DFT results

Crystal & Case & Theory & Shortest nonbonded distance from adsorbate H to surface Si [Å] & Largest change in C-H bond length on adsorption [Å] \\
\hline
CH$_4$ on the (0001) face of low-quartz SiO$_2$ bearing 9.7 geminal silanol groups per nm² & coverage 0.70 per nm², intact & r2SCAN+rVV10 & 3.06 & 0.001 \\